First-principles data

hexagonal CsNiF3, AFM stacking of FM (0001) layers | HSE06 hybrid DFT (remark: doubtful: it includes the strain energy of another functional's geometry) | ΔE relative to the ferromagnetic (FM) start 5.44 meV per Ni atom